An O atom (bonded to 1 Ga and 3 Zn; 3.79 Å from the defect) at interstitial H (charge -1; as a hydroxyl; nearest metals In at 2.5 Å, Ga at 2.5 Å, Ga at 2.6 Å, Zn at 2.6 Å and In at 3.1 Å) in amorphous InGaZnO4 of low density (5.53 g/cm³) was studied in r2SCAN (remark: such values missed their lab check; a learned potential made the glass; metals trap two of the electrons, and in HSE06 such forms are almost never as stable as charge +1; includes a lasting rearrangement of the glass), where its quadrupole coupling C_Q of ¹⁷O equals 1.69 MHz and its field-gradient asymmetry η equals 0.42.